tetragonal barium silver fluoride BaAg2F8 [I-4]
functional: DFT (r2SCAN)
remark: without LO-TO splitting
highest optical phonon frequency at Γ: 614 cm-1

orthorhombic barium strontium magnesium selenide BaSrMgSe3 [Pnma]
functional: r²SCAN+rVV10
Ba RMS displacement per axis at 0 K: 0.040 Å
Sr RMS displacement per axis at 0 K: 0.046 Å
Mg RMS displacement per axis at 0 K: 0.057 Å
Se RMS displacement per axis at 0 K: 0.046 Å

monoclinic MgTiSiO5 [Cc], free holes
functional: HSE06 + spin-orbit coupling
Seebeck coefficient α for a doping density of 1e+18/cm³ at 900 K: 861 μV K⁻¹
Seebeck coefficient α for a doping density of 1e+19/cm³ at 900 K: 663 μV K⁻¹
Seebeck coefficient α for a doping density of 1e+20/cm³ at 900 K: 464 μV K⁻¹
Seebeck coefficient α for a doping density of 1e+21/cm³ at 900 K: 266 μV K⁻¹

monoclinic lithium strontium iridium oxide LiSr3IrO6 [C2/c]
functional: hybrid DFT (HSE06)
high-frequency dielectric constant: 4.36
refraction index: 2.09
optical anisotropy Δn: 0.026
sub-bandgap reflectance: 0.124
αe: 18.8 Å³ per formula unit

orthorhombic strontium tin oxide SrSn2O3 [Pcca], free holes
functional: HSE06 + spin-orbit coupling
maximum power factor divided by relaxation time at 300 K with a Seebeck coefficient magnitude of at least 100 μV/K: 5.2 ×10¹⁰ W/(m K² s)

trigonal K2Al2Sb2O7 [P-3m1]
functional: DFT (r2SCAN)
E_f: -2.3 eV per atom

monoclinic sodium strontium aluminum phosphide NaSr2AlP3 [C2/m]
functional: DFT (r2SCAN)
rms displacement of Al along the a axis at 298 K: 0.088 Å
square root of the b-axis mean-square displacement of Al at 298 K: 0.087 Å
rms thermal displacement of Al atoms parallel to c at 298 K: 0.094 Å
rms displacement of P along the a axis at 298 K: 0.095 Å
square root of the b-axis mean-square displacement of P at 298 K: 0.097 Å
rms thermal displacement of P atoms parallel to c at 298 K: 0.095 Å

tetragonal gadolinium rhenium oxide Gd2ReO5 [P4/n]
functional: r²SCAN and HSE06
high-frequency dielectric constant: 4.79
ionic part of the relative permittivity: 15.3
refraction index: 2.19
optical anisotropy Δn: 0.029
sub-bandgap reflectance: 0.139
αe: 14.0 Å³ per formula unit

Mn2VO3(PO4) [Cm]
functional: r²SCAN+U
remark: without LO-TO splitting
highest optical phonon frequency at Γ: 1038 cm-1

ScHfTaO6 [P42nm]
functional: DFT (r2SCAN)
phonon free energy at 50 K: 68 meV/atom
phonon free energy at 100 K: 66 meV/atom
phonon free energy at 200 K: 58 meV/atom
phonon free energy at 298 K: 42 meV/atom
phonon free energy at 600 K: -43 meV/atom
phonon free energy at 1000 K: -210 meV/atom

monoclinic RhSbAs [P21/c]
functional: DFT (r2SCAN)
total (electronic + ionic) dielectric constant: 35

tetragonal intermetallic Ta3Ga2 [P4/mbm]
functional: PBEsol + spin-orbit coupling
resistivity ρa at T = 300 K: 28 μΩ-cm
c-axis resistivity at 300 K: 11 μΩ-cm